Calculated properties

formula & space group & system & theory & result \\
\hline
orthorhombic CaVO3 (120) surface & - & - & r2SCAN meta-GGA & work function Φ 4.1 eV \\
KMg3GeAs & P4/nmm, no. 129 & temperature: 300 & r2SCAN meta-GGA & c-axis lattice thermal conductivity at 300 K from the Boltzmann transport equation with r2SCAN 1.52 W/m·K \\
Ga2Al3Ge10P5 & Pmm2, no. 25 & - & HSE06 hybrid DFT & calculated smallest valence-to-conduction band separation at the same k-point 1.01 eV \\
Cs3BaZrSbTe3 & P2_1/c, no. 14 & - & r2SCAN meta-GGA & net magnetization 0.0 μB per atom \\
SrLaO2(O2) & Cm & - & r2SCAN meta-GGA & density ρ 4.85 g/cm3; energy relative to competing phases 90 meV per atom; cohesive energy of the solid 5.38 eV per atom \\
ScTiPd6 & Fm-3m, no. 225 & - & r2SCAN meta-GGA & modulus of elasticity in shear 83 GPa; Young modulus 215 GPa \\
Sc3O4 & Cmmm, no. 65 & - & GGA-PBEsol & bulk modulus B 147 GPa \\
Na5Pr4Ge4O16F & I-4, no. 82 & - & Boltzmann equation in r2SCAN & r2SCAN BTE coherent share of κ_lat at 300 K 41.16 %; ratio of the largest to the smallest principal lattice thermal conductivity at 300 K calculated with r2SCAN 1.4; lattice thermal conductivity along the least conductive direction at 300 K (r2SCAN) 1.04 W/m·K; mode-averaged phonon linewidth normalized by frequency at 300 K with the r2SCAN meta-GGA 4.9 %; mean κ_lat at T = 300 K obtained by solving the phonon Boltzmann equation with r2SCAN force constants 1.18 W/m·K \\
Be2Nb2O7 & P-1, no. 2 & temperature: 300 & r2SCAN meta-GGA & largest principal value of the r2SCAN BTE lattice thermal conductivity tensor at 300 K 11.07 W/m·K; directionally averaged lattice thermal conductivity κl at 300 K for a monoisotopic composition (Peierls–Boltzmann equation, r2SCAN) 9.69 W/m·K; four-phonon contribution to the total scattering rate of heat-carrying phonons at 300 K (BTE, r2SCAN) 9.3 %; Λ50 at 300 K (phonon BTE, r2SCAN) 50.7 nm; lattice thermal conductivity along the a axis at 300 K from the Boltzmann transport equation with r2SCAN 9.04 W/m·K; lattice contribution to the thermal conductivity along b at 300 K (Boltzmann transport, r2SCAN meta-GGA) 10.57 W/m·K \\
MgGe(BO3)2 & R-3, no. 148 & temperature: 300 & r2SCAN meta-GGA & largest principal value of the r2SCAN BTE lattice thermal conductivity tensor at 300 K 21.76 W/m·K; directionally averaged lattice thermal conductivity κl at 300 K for a monoisotopic composition (Peierls–Boltzmann equation, r2SCAN) 19.72 W/m·K; four-phonon contribution to the total scattering rate of heat-carrying phonons at 300 K (BTE, r2SCAN) 2.9 %; Λ50 at 300 K (phonon BTE, r2SCAN) 40.3 nm; lattice thermal conductivity along the a axis at 300 K from the Boltzmann transport equation with r2SCAN 21.76 W/m·K; lattice contribution to the thermal conductivity along b at 300 K (Boltzmann transport, r2SCAN meta-GGA) 21.76 W/m·K \\
Mg4HgZn3Te8 & P-4, no. 81 & - & r2SCAN+rVV10 & formation energy -0.7 eV per atom \\
InGeTe2 & R-3m, no. 166 & - & G0W0@r2SCAN & reduction in band dispersion at EF by G₀W₀ corrections to r²SCAN -2 %; occupied bandwidth from G₀W₀ on top of r²SCAN 6.39 eV; G_0W_0(r²SCAN) QP spectral weight Z at the Fermi energy 0.75 \\
fülöppite (Pb3Sb8S15) & - & - & r2SCAN+rVV10 & max(⟨me*⟩, ⟨mh*⟩) 1.44 m0 \\
chalcopyrite-type CuPN2 & - & - & r2SCAN meta-GGA & density ρ 5.32 g/cm3; energy relative to competing phases 16 meV per atom; cohesive energy of the solid 4.48 eV per atom \\
Mg4Si6O6N6Te & P-43m, no. 215 & - & HSE06 hybrid DFT & calculated band gap Eg 4.4 eV \\
In4S3 & Pnnm, no. 58 & - & DD-r2SCANH with spin-orbit coupling & minimum direct energy gap less the fundamental gap with the dielectric-dependent hybrid DD-r²SCANH 0.00 eV \\